First-principles data

r2SCAN meta-GGA gives tetragonal Hf4Fe3Pt (P4/mmm) a formation energy of -0.32 eV per atom. r2SCAN meta-GGA predicts that trigonal CsCrSO6 (P312) has a calculated band gap of 0.44 eV. MS-B86bl predicts that BaMgF4 (Cmcm) (remark: doubtful: it includes the strain energy of another functional's geometry) has a formation energy of -3.56 eV per atom. DFT-LDA predicts that monoclinic HfGa2F8 (C2/m) has a calculated smallest direct gap of 3.799 eV. B3LYP gives CdTe a calculated band gap of 1.77 eV. In experiments on it, the band gap is 1.45 eV (bulk). rev-vdW-DF2 predicts that tetragonal MnRuSe2 (P-4m2) has a volume of 19.9 Å³ per atom. HSE12 predicts that tetragonal NiPd2Co (I4/mmm) has a net magnetic moment of 0.94 μB per atom. PET-MAD-S 1.6+D3(BJ) (machine-learned potential) predicts that monoclinic Ba2La2Cu2Se3S3 (Pm) (ε_biax = +4.5% in the (001) plane) has an energy relative to the unstrained cell of 30.69 meV/atom and a mean in-plane stress, positive in tension of 3.628 GPa. r²SCANh predicts that cubic NaAu3HfTe4 (P-43m) (ε_biax = +1.2% in the (001) plane) has a calculated smallest direct gap of 1.595 eV. DFT-LDA gives Pd3In (Pm-3m) (+2.4% biaxial strain in the (110) plane) a density of states within about 0.2 eV of the Fermi level of 0.772 states/eV per atom, a mean Fermi velocity of 3.663 10⁵ m/s, an energy relative to the unstrained cell of 13.95 meV/atom and a mean in-plane stress, positive in tension of 6.154 GPa. SG4 predicts that monoclinic RbKCu4Cl4I2 (Pm) has a mean electron effective mass of 0.38 electron masses. DFT (PBEsol) gives rhombohedral AuZn5Ga4 (R-3m) a volume of 15.8 Å³ per atom. DFT (PBEsol) gives Mg4WTe3O16 (C2) (-3% biaxial strain in the (001) plane, other dimensions held) a mean electron effective mass of 0.53 electron masses. r²SCAN+D3(BJ)-ATM gives Ga4B2N4AsP (Cm) (remark: doubtful) a hole mass (harmonic mean over directions) of 0.316 m_e. r²SCAN+rVV10 gives SnReS4 (C2/m) a density of states within about 0.2 eV of the Fermi level of 0.325 states/eV per atom, a spin polarisation near the Fermi level of 50.28 % and a largest spin moment on one atom of 1.801 μB. LAK gives orthorhombic TiCoSi (Pnma) (uniaxial [100] strain of +2%) a density of states within about 0.4 eV of the Fermi level of 0.668 states/eV per atom.